[DD-PBE0 on HSE06 geometries] diamond cubic Si, complex formed by a substitutional Ge atom and an interstitial Cr atom, charge +1, spin 5/2, about C2v symmetry, nucleus: Si with 4 Si at 2.35 to 2.36 Å, 4.53 Å from the atom with the most spin, mean of 4 alike: net spin on the atom (in its Voronoi cell) = 0.010 electrons